Calculated properties

We ran RPBE//rev-vdW-DF2 on Al(Me-amd) adsorbed on Ru(0001) (Me-amd: N,N'-dimethylacetamidinate) (remark: the same calculation in rev-vdW-DF2 missed its lab check) and found that its reaction energy to form it from solid aluminum and gaseous CH₄, NH₃ and H₂ is 4.34 eV.